* TiSiC2 (No. 156), N-on-C substitution (next to 1 Si and 3 Ti), (0001) biaxial strain ε∥ = -1.5% (ordered-cell indexing), 1 of 16 sublattice sites: SevenNet-l3i5 (machine-learned potential) substitution energy -3.35 eV
* ilmenite SnCdO3 (No. 148), (0001) slab, film thickness 5.0 Å: DFT-PBEsol mean distance to the nearest neighbour 2.081 Å, distance between the film's outermost nuclei 3.158 Å, shortest distance between two atoms 2.074 Å
* Sc3InAl2Sb6 (scandium indium aluminum antimonide) (No. 99), neutral Al-on-In antisite, pure-element reservoirs, 48-atom supercell: DFT-PBE defect formation energy -0.16 eV
* GaTeCl (No. 58), sheet, 1L nanosheet: HSE06+D3(BJ)-ATM computed smallest direct gap 3.419 eV
* Cs2ClI (No. 166): PBEsol0 computed widest gap near the Fermi level 5.907 eV, computed gap between filled and empty levels 5.907 eV
* CuAu-ordered InAlAs2, Ga-on-In substitution, sublattice concentration 1/8: optB88-vdW (remark: doubtful: it includes the strain energy of another functional's geometry) substitution energy -0.22 eV
* Pt8Ge3Si5 (Cm), neutral Pt-on-Ge antisite (site 2 of 3), 32-atom cell: DFT-r2SCAN mean outward shift of the defect site's first shell of neighbours 0.033 Å, largest shift of a host atom 0.298 Å
* TiZrO4 (titanium zirconium oxide) (No. 119): DFT-PBE lattice constant a 3.919 Å, lattice constant c 10.26 Å, density 4.278 g/cm³, mean distance to the nearest neighbour 1.999 Å, mean distance from Ti to its 6 nearest neighbours 1.993 Å [experiment: TiZrO4 (orthorhombic, Pbcn): density = 5.06 g/cm³]
* Si4GeC3 (No. 215): DFT-PBEsol lattice constant a 4.652 Å
* Li-Mg compound Li4Mg (No. 12), (100) slab, film thickness 20.5 Å: DFT-r2SCAN density of states within about 0.2 eV of the Fermi level 0.489 states/eV per atom
* PdNiSi2 (palladium nickel silicide) (No. 11), In-on-Pd substitution, sublattice concentration 1/8: DFT (LDA) (remark: doubtful: it includes the strain energy of another functional's geometry) substitution energy 3.01 eV
* Ba2HfZrO6 (barium hafnium zirconium oxide) (No. 123), F-on-O substitution (next to 1 Hf and 1 Zr), 16.7% F substitution: DFT-HSE06 (remark: doubtful) net spin moment of the cell 0.111 μB, largest spin moment on one atom 0.055 μB